Computed values

Compound	System	Theory	Remark	Shortest adsorbate–surface F–In distance [angstrom]	Shortest adsorbate–surface Mo–O distance [angstrom]	O-H(surf)···F hydrogen bond length (shortest, H···F) [angstrom]	Largest change in Mo-F bond length on adsorption [angstrom]
MoF6 adsorbed on amorphous InGaZnO4 with 6.9 OH per nm²	coverage 0.86 per nm², intact	r2SCAN+rVV10	one small patch, and a learned potential made the glass; the surface is metastable, as it has a lower form; at best metastable, as a reacted form is lower in r2SCAN+rVV10; a bond of the surface opens	2.18	1.75	1.62	0.260